With DFT-LDA, we obtain for Ne [Im3̄m] (remark: doubtful) an orientationally averaged effective hole mass (harmonic average) of 3.921 m_0.
Calculations on CO₂ [P6₂22] with mBJ yield a calculated smallest valence-to-conduction band gap at the same k-point of 8.202 eV.
Calculations on Zn₃Ta₂Zr [P4/mmm] with TM yield a DOS within ~0.2 eV of EF of 0.475 states/eV per atom.
With PBEsol+D3(BJ), we obtain for CuSrSb [P4/nmm] a DOS within ~0.2 eV of EF of 0.182 states/eV per atom.